We ran r²SCAN+SOC on alpha-VIr and found that its density of states within about 0.4 eV of the Fermi level is 0.648 states/eV per atom.

We ran HSE06 hybrid DFT on Al2NbVO8 in F-43m, no. 216 ((1+1) SL) and found that its volume is 11.5 Å³ per atom.

We ran DFT (PBEsol) on Sc2RuLi in Fm-3m and found that its formation energy is -0.33 eV per atom.

When Co6AlGa in P4/nmm (2 + 2 superlattice) is calculated with MS-PBEl (remark: doubtful: it includes the strain energy of another functional's geometry), the formation energy is -0.22 eV per atom.

When MgMnMo2O8 in P2, no. 3 ((1+1) SL) is calculated with AM05+SOC, the largest spin moment on one atom is 4.204 μB and the largest orbital moment on one atom, in size is 0.004 μB.

When RbZnAs in P6_3/mmc, no. 194 is calculated with HSE06 hybrid DFT, the calculated band gap is 0.96 eV.

When MgAgHf2Zr2Pd2 in P4mm (1 + 1 superlattice) is calculated with SCAN, the density of states within about 0.4 eV of the Fermi level is 0.511 states/eV per atom.

We ran OFR2 on TaMoVCrC2 in Pm, no. 6 ((1+1) SL) and found that its density of states within about 0.4 eV of the Fermi level is 0.668 states/eV per atom.